Calculated properties

formula	space group	case	method	remark	result	experiment
KCuH2	I-42d	-	mBJ	-	directionally averaged hole effective mass (harmonic mean) 0.999 m_0	-
RbBaSb	P6_3/mmc	-	DFT-PBEsol	-	lowest Γ-point phonon frequency excluding acoustic modes (imaginary reported as negative) 51.38 cm⁻¹; Tr(κL)/3 at 300 K 1.038 W/(m·K); κL (⊥ c, 300 K) 0.989 W/(m·K); lattice thermal conductivity in the c direction at 300 K 1.135 W/(m·K); lattice thermal conductivity (κxx + κyy + κzz)/3 at 300 K with one isotope per element 1.041 W/(m·K)	-
RbScCdF6	P312	-	DFT (r2SCAN)	doubtful	directionally averaged hole effective mass (harmonic mean) 7.580 m_0	-
Li2CrInO4	C2/m	-	DFT (r2SCAN)	-	E_f -2.1 eV per atom	-
KHg2GaTe4	I-42m	-	DFT (r2SCAN)	without LO-TO splitting	highest optical phonon frequency at Γ 213 cm⁻¹	-
In3GaSb4	R-3m	-	hybrid DFT (HSE06)	-	near-Fermi-level density of states (DOS, window half-width ≈ 0.2 eV) 0.525 states/eV per atom	-
Y2ZnAl	Fm-3m	-	hybrid DFT (HSE06)	-	near-Fermi-level density of states (DOS, window half-width ≈ 0.2 eV) 0.431 states/eV per atom; mean Fermi velocity ⟨vF⟩ 5.204 10⁵ m/s	-
CdNS3	R-3	-	r2SCAN+D3(BJ)	-	E_f 0.1 eV per atom	-
wurtzite beryllium monoxide	-	uniaxially strained by +2% along [1-100]	SG4	-	static εr 7	unstrained BeO (P63mc): static permittivity 6.5 (298 K)
MgHgZn3Te5	R3m	-	DFT-PBEsol	-	bulk modulus B 45 GPa	-
KCu3Se2	P-3m1	on the lattice of RbCu3Se2	GW (G₀W₀@r2SCAN)	-	calculated electronic band gap 1.8 eV	-
gallium(III) arsenate (GaAsO4)	I-4	-	hybrid DFT (HSE06)	-	calculated lowest direct band-gap energy E_dir 5.912 eV	-
TaTiGeSi3	C2	-	hybrid DFT (HSE06)	-	calculated electronic band gap 0.0 eV	-
AlGa3As2Sb2	C2	-	MACE-MPA-0 (machine-learned potential)	-	E_f -0.3 eV per atom	-
AgSbS	C2/m	at 3 GPa	PET-OMAD-S (machine-learned potential)	doubtful: it relaxed to a cell whose proportions differ from the given one's by over 8%	average volume per atom 21 Å^3/atom	-
Hf2ZrS4Te2	P3m1	at 1 GPa	HSE06+D3(BJ)	-	average volume per atom 23 Å^3/atom	-